Computed values

HSE06 predicts that trigonal Sc₃Sb₂Te in P-3m1 (remark: without LO-TO splitting) has a highest phonon wavenumber at q = 0 (without LO–TO splitting) of 223 1/cm. MACE-MPA-0 (machine-learned potential) predicts that monoclinic ordered Hf₀.₅Ti₀.₅Si₂C₃ in Cm (remark: without LO-TO splitting) has a highest phonon wavenumber at q = 0 (without LO–TO splitting) of 616 1/cm.